{"formula": "pentatitanium trisilicide", "sg": "P63/mcm, #193", "case": "Ga incorporated on the Si sublattice", "xc": "r2SCAN", "magnetic moment of Ga [μB]": 0, "relaxation volume [Å³]": 2.7, "shortest Ga-Ti distance [Å]": 2.59, "shortest Ga-Si distance [Å]": 3.00}